Computed values

crystal, symmetry, case, theory, magnetic-ion PDOS normalized to the total DOS at the poorer DMFT gap edge (0 when the gap is absent or determined by a wide band) [%]
CoPtO4, Pmn21, "double counting: fixed, kelvin: 600", PBEsol+DMFT at 600 K with a fixed double counting, 0.0